ZnMn4S5 (R3m); r2SCAN+rVV10; density 3.57 g/cm³; energy above competing phases 10 meV/atom; cohesive energy 4.16 eV/atom
Ac2NiLiO6 (Fm-3m); r²SCAN; formation energy -2.51 eV/atom
ZnCd2Cs3As3 (P-62m); HSEsol; magnetic moment 0.00 μB/atom
YbCuBi (P63mc); r²SCAN; density 10.67 g/cm³; cohesive energy 3.29 eV/atom; states at Fermi level 0.18 per eV per atom
Ga3Co16Ti8Ge4C2 (I4/mmm); r²SCAN; largest atomic moment 1.18 μB; magnetisation 0.45 T; size of the spin polarisation at Fermi level 100 %; lead of parallel spins over the best other order 35 meV per magnetic atom
Ga3Ni5Sc4 (Pm); GGA-PBE; magnetic moment 0.00 μB/atom
Al4ScCON3 (R3m); HSE; calculated band gap 2.15 eV
Ir2Mn6N (P4/mmm); r²SCAN (remark: the magnetic order is undecided); largest atomic moment 3.69 μB; magnetisation 0.00 T; size of the spin polarisation at Fermi level 0.0 %; lead of parallel spins over the best other order -317.7 meV per magnetic atom